First-principles data

Cu-for-Mo substitution at the commensurate tetragonal MoSi2(110)/β-Si3N4(0001) interface, solute coverage 1 atom per 0.53 nm², 3:1 coincidence cell, 29.9° rotation, Si3N4 strained 3.1% and 2.8% by PBEsol (remark: the same calculation in r2SCAN missed its lab check; an idealized interface, with no sites tried inside the Si3N4; the fracture surfaces are metastable; includes a transfer of charge that parted faces wouldn't have) → Rice-Wang strengthening energy per solute atom (positive = strengthening, negative = embrittling), solute remaining on the Si3N4 surface 1.97 eV
N solute atom at a CSL interface of Cu(111) and Ti(0001), areal solute density 1/0.66 nm⁻², commensurate 4:3 surface cells, θ = 30°, ε(Ti) = -0.6%, -0.6% by PBEsol (remark: the same calculation in r2SCAN missed its lab check; an idealized interface, with no sites tried inside the Ti; a lower, rearranged form isn't counted; the conductor would break within itself first) → effect of solute on work of separation, per solute atom, Rice-Wang (positive = cohesion-enhancing, negative = embrittling), Cu-side fracture surface carrying the solute 3.18 eV
W substituting for Cu at the coincidence interface of Al-terminated θ-CuAl2(001) with TiN(001), one solute atom per 0.72 nm², matched at 1:4 surface cells, rotated by 0°, TiN strained by 0.3% and 0.3% by RPBE (remark: the same calculation in r2SCAN missed its lab check; an idealized interface, with no sites tried inside the TiN; may depend strongly on the coverage) → Rice-Wang strengthening energy per solute atom (positive = strengthening, negative = embrittling), solute remaining on the TiN surface 4.98 eV
Mg at the coincidence interface of Mo(110) with Si-terminated 3C-SiC(111), one solute atom per 0.84 nm², matched at 6:5 surface cells, rotated by 19.5°, SiC strained by 2.3% and 0.2% by r2SCAN (remark: this method missed its lab check; an idealized interface, with no sites tried inside the SiC) → effect of solute on work of separation, per solute atom, Rice-Wang (positive = cohesion-enhancing, negative = embrittling), Mo-side fracture surface carrying the solute -0.87 eV, segregation-induced change in ideal work of fracture per unit area, solute ending up on the Mo fracture surface -0.17 J m-2
Mo on a Cu site at the Σ5 (310)[001] symmetric tilt grain boundary of θ-phase CuAl2, A = 0.91 nm² per solute by r2SCAN (remark: not checked against measurements; a lower, rearranged form isn't counted; may depend strongly on the coverage) → Rice-Wang strengthening energy per solute atom (positive = strengthening, negative = embrittling), solute in its most stable site on either fracture surface -0.21 eV, Δ(2γ_int), solute at its most stable site on either fracture surface -0.04 J m-2, free-surface segregation energy ΔE_seg^FS in CuAl2, relative to the solute on a substitutional bulk site, for the most stable site on either fracture surface (negative = segregation favored) -0.35 eV
Y at the Σ3 symmetric tilt boundary with (111) boundary plane and [1-10] tilt axis in fcc Cu, A = 0.66 nm² per solute by r2SCAN (remark: only its sign was checked against measurements) → Rice-Wang strengthening energy per solute atom (positive = strengthening, negative = embrittling), solute in its most stable site on either fracture surface -1.84 eV, Δ(2γ_int), solute at its most stable site on either fracture surface -0.44 J m-2
W at the coincidence interface of Cu(111) with Ti-terminated TiN(111), one solute atom per 0.66 nm², matched at 4:3 surface cells, rotated by 30°, TiN strained by -2.4% and -2.4% by RPBE (remark: the same calculation in r2SCAN missed its lab check; an idealized interface, with no sites tried inside the TiN; the conductor would break within itself first) → Rice-Wang strengthening energy per solute atom (positive = strengthening, negative = embrittling), solute remaining on the TiN surface 1.52 eV
C in place of Si at the coincident-lattice interface between the Si-terminated (111) face of NiSi2 and the N-terminated (111) face of TiN, solute coverage 1 atom per 0.88 nm², 7:12 coincidence cell, 10.9° rotation, TiN strained -2.8% and -2.8% by RPBE (remark: the same calculation in r2SCAN missed its lab check; an idealized interface, with no sites tried inside the TiN; the fracture surfaces are metastable; the conductor would break within itself first) → Rice-Wang strengthening energy per solute atom (positive = strengthening, negative = embrittling), solute remaining on the NiSi2 surface -1.10 eV
Cu substituting for Si at the tetragonal MoSi2(110)/N-terminated TiN(111) coincidence interface, solute coverage 1 atom per 0.71 nm², 4:9 coincidence cell, 0.1° rotation, TiN strained 0.9% and 0.6% by RPBE (remark: the same calculation in r2SCAN missed its lab check; an idealized interface, with no sites tried inside the TiN; the fracture surfaces are metastable) → Rice-Wang strengthening energy per solute atom (positive = strengthening, negative = embrittling), solute remaining on the TiN surface -0.31 eV
phosphorus segregated at the Rh(111)∥TiN(001) coincidence interface, solute coverage 1 atom per 1.00 nm², 16:11 coincidence cell, 4.3° rotation, TiN strained 2.4% and -0.8% by RPBE (remark: the same calculation in r2SCAN missed its lab check; an idealized interface, with no sites tried inside the TiN) → Rice-Wang strengthening energy per solute atom (positive = strengthening, negative = embrittling), solute remaining on the TiN surface 1.35 eV
interfacial S in the Mo(110)/two-layer graphene coincidence supercell, 1.12 nm² per solute atom, 16:22 coincidence of surface unit cells, 6.2° in-plane rotation, strain in graphene of -0.1% and -2.6% by rev-vdW-DF2 (remark: the same calculation in r2SCAN missed its lab check; an idealized interface, with no sites tried inside the graphene) → Rice–Wang ΔW_sep per solute atom (solute on the graphene fracture surface, < 0 if embrittling) 3.54 eV
Sn at the Σ3 (111)[1-10] symmetric tilt grain boundary in fcc Ir, one solute atom per 0.77 nm² by RPBE (remark: only its sign in r2SCAN was checked against measurements) → Rice-Wang strengthening energy per solute atom (positive = strengthening, negative = embrittling), solute in its most stable site on either fracture surface -2.02 eV
interstitial B at the Σ9 (221)[1-10] symmetric tilt grain boundary in fluorite CoSi2, one solute atom per 1.27 nm² by RPBE (remark: not checked against measurements; it's nearly two separate defects in one place; on the faces it's nearly two separate defects) → Rice-Wang change in work of separation per solute atom, solute left in its as-cleaved position (negative if embrittling) -0.23 eV
Bi at the Σ5 (210)[001] symmetric tilt grain boundary in bcc Mo, one solute atom per 0.89 nm² by PBEsol (remark: only its sign in r2SCAN was checked against measurements) → Rice-Wang strengthening energy per solute atom (positive = strengthening, negative = embrittling), solute in its most stable site on either fracture surface -3.29 eV
W replacing Al at the coincidence heterointerface of Al3Sc(111) and the Ta-terminated (0001) face of WC-prototype TaN, solute coverage 1 atom per 0.87 nm², 1:4 coincidence cell, 0° rotation, TaN strained -1.6% and -1.6% by RPBE (remark: the same calculation in r2SCAN missed its lab check; an idealized interface, with no sites tried inside the TaN; the conductor would break within itself first) → Rice-Wang strengthening energy per solute atom (positive = strengthening, negative = embrittling), solute remaining on the Al3Sc surface 0.08 eV
Ag at the coincidence interface between Ru(0001) and bcc Ta(110), areal solute density 1/0.76 nm⁻², commensurate 6:5 surface cells, θ = 19.5°, ε(Ta) = 0.2%, -1.8% by PBEsol (remark: the same calculation in r2SCAN missed its lab check; an idealized interface, with no sites tried inside the Ta; the conductor would break within itself first) → effect of solute on work of separation, per solute atom, Rice-Wang (positive = cohesion-enhancing, negative = embrittling), Ta-side fracture surface carrying the solute -1.55 eV
Cl on Al sites at the coincidence-matched interface of bilayer graphene with NiAl(110), 1.04 nm² per solute atom, 9:20 coincidence of surface unit cells, 30° in-plane rotation, strain in graphene of 0.8% and -1.2% by r2SCAN+rVV10 (remark: the same calculation in r2SCAN missed its lab check; an idealized interface, with no sites tried inside the graphene) → Rice-Wang strengthening energy per solute atom (positive = strengthening, negative = embrittling), solute remaining on the NiAl surface -0.48 eV, change in interfacial work of separation ΔW_sep per area, solute on the NiAl side after fracture -0.07 J m-2
interstitial N at the coincidence interface of C54 TiSi2(001) with N-terminated TiN(111), one solute atom per 1.38 nm², matched at 7:19 surface cells, rotated by 4.2°, TiN strained by -3.1% and -3.6%, with a the shortest axis and c the longest by PBEsol (remark: the same calculation in r2SCAN missed its lab check; an idealized interface, with no sites tried inside the TiN; may depend strongly on the coverage; the conductor would break within itself first; the fracture surfaces are metastable) → Rice-Wang strengthening energy per solute atom (positive = strengthening, negative = embrittling), solute remaining on the TiSi2 surface -1.12 eV
Ag segregant at the N-terminated Mo(110)/WC-type TaN(0001) coincidence interface, solute coverage 1 atom per 1.05 nm², 15:14 coincidence cell, 0.4° rotation, TaN strained 1.4% and -0.7% by RPBE (remark: the same calculation in r2SCAN missed its lab check; an idealized interface, with no sites tried inside the TaN; the fracture surfaces are metastable) → Rice-Wang strengthening energy per solute atom (positive = strengthening, negative = embrittling), solute remaining on the TaN surface -0.72 eV
atomic cobalt at the coherent boundary between (111)-oriented Cu and two-layer h-BN, solute coverage 1 atom per 0.66 nm², 1:1 coincidence cell, 0° rotation, BN strained 0.7% and 0.7% by r2SCAN+rVV10 (remark: the same calculation in r2SCAN missed its lab check; an idealized interface, with no sites tried inside the BN) → effect of solute on work of separation, per solute atom, Rice-Wang (positive = cohesion-enhancing, negative = embrittling), Cu-side fracture surface carrying the solute 0.01 eV, segregation-induced change in ideal work of fracture per unit area, solute ending up on the Cu fracture surface 0.00 J m-2